GGA-PBE run on tetragonal perovskite BaTiO3, uniaxial strain ε = -0.8% along [001] finished: mean strain normal to the load axis = 0.170 %
GGA-PBEsol run on MgInAlO4 in R3m, uniaxial strain ε = +1% along [0001] finished: mean strain normal to the load axis = -0.292 %
GGA-PBEsol run on ordered Sn0.25Ge0.5625Si0.1875 in P3m1, uniaxial strain ε = -1.5% along [0001] finished: mean strain normal to the load axis = 0.287 %
GGA-PBEsol run on Cs3CuO in P63/mmc, uniaxial strain ε = -0.5% along [1-100] (remark: doubtful) finished: mean strain normal to the load axis = 0.119 %
GGA-PBEsol run on wurtzite BN, uniaxial strain ε = -1.5% along [11-20] finished: mean strain normal to the load axis = 0.146 %
GGA-PBE run on hexagonal VB2, uniaxial strain ε = +0.8% along [1-100] finished: mean strain normal to the load axis = -0.143 %
PBE+D3(BJ) run on WSSe in P-3m1, uniaxial strain ε = +1% along [11-20] finished: mean strain normal to the load axis = -0.167 %
GGA-PBE run on Cs3BiSbBr9 in P3m1, uniaxial strain ε = -1.2% along [1-100] finished: mean strain normal to the load axis = 0.327 %
GGA-PBE run on Li2PbSn in P4/mmm, uniaxial strain ε = +1.5% along [110] finished: mean strain normal to the load axis = -0.330 %
GGA-PBEsol run on NaLaHf2O6 in I-42m, uniaxial strain ε = +1% along [001] finished: mean strain normal to the load axis = -0.265 %
GGA-PBE run on MgZn4S4Se in R3m, uniaxial strain ε = +3% along [0001] finished: mean strain normal to the load axis = -0.689 %
GGA-PBE run on Li4SrSe2Br2 in P4/mmm, uniaxial strain ε = +0.75% along [110] finished: mean strain normal to the load axis = -0.180 %
PBE+D3(BJ) run on WMoS2Te2 in P-6m2, uniaxial strain ε = -1% along [0001] finished: mean strain normal to the load axis = 0.064 %
GGA-PBEsol run on rhombohedral perovskite LaCrO3, uniaxial strain ε = +0.75% along [0001] finished: mean strain normal to the load axis = -0.217 %
GGA-PBE run on ordered Si0.5Ge0.25Sn0.25 in P3m1, uniaxial strain ε = +0.75% along [11-20] finished: mean strain normal to the load axis = -0.139 %
GGA-PBEsol run on BaTi2Sb2S in P4/mmm, +0.8% uniaxial strain along [001] finished: mean strain normal to the load axis = -0.155 %
GGA-PBE run on MgZnSiGeO6 in R3, -0.5% uniaxial strain along [0001] finished: mean strain normal to the load axis = 0.075 %
GGA-PBEsol run on ordered Sn0.75Ge0.25Te in R3m, uniaxial strain ε = -1.2% along [11-20] finished: mean strain normal to the load axis = 0.394 %
GGA-PBE run on Mn2Fe5 in R-3m, uniaxial strain ε = +4.5% along [0001] (remark: doubtful) finished: mean strain normal to the load axis = -0.733 %
rev-vdW-DF2 run on Ge2As2Te5 in P-3m1, uniaxial strain ε = +1.5% along [11-20] finished: mean strain normal to the load axis = -0.477 %
GGA-PBEsol run on rhombohedral KNbO3 in R3m, -1% uniaxial strain along [11-20] finished: mean strain normal to the load axis = 0.344 %
GGA-PBE run on zircon-type ZrSiO4, uniaxial strain ε = -4.5% along [110] finished: mean strain normal to the load axis = 1.637 %
GGA-PBE run on YGaN2 in P-4m2, uniaxial strain ε = +1.5% along [001] finished: mean strain normal to the load axis = -0.584 %
GGA-PBEsol run on PdPtTe2 in P-3m1, uniaxial strain ε = +1.2% along [1-100] finished: mean strain normal to the load axis = -0.499 %
GGA-PBEsol run on FePt2Ni in P4/mmm, uniaxial strain ε = +1% along [001] finished: mean strain normal to the load axis = -0.332 %
GGA-PBEsol run on Ba2ZrTiO6 in P4/mmm, uniaxial strain ε = -0.5% along [001] finished: mean strain normal to the load axis = 0.115 %
GGA-PBEsol run on rhombohedral BiFeO3 in R3c, uniaxial strain ε = -2% along [0001] finished: mean strain normal to the load axis = 0.361 %
GGA-PBEsol run on ScInO3 in R32, uniaxial strain ε = -0.8% along [11-20] finished: mean strain normal to the load axis = 0.292 %
r²SCAN run on HfZrCN in P3m1, uniaxial strain ε = -2.4% along [1-100] finished: mean strain normal to the load axis = 0.543 %
PBE+D3(BJ) run on W2TiReS8 in P3m1, uniaxial strain ε = -2% along [11-20] finished: mean strain normal to the load axis = 0.427 %
PBE+D3(BJ) run on Te-I, uniaxial strain ε = +2% along [1-100] finished: mean strain normal to the load axis = -0.529 %
GGA-PBE run on beta-Sn3N4, uniaxial strain ε = -0.75% along [11-20] finished: mean strain normal to the load axis = 0.275 %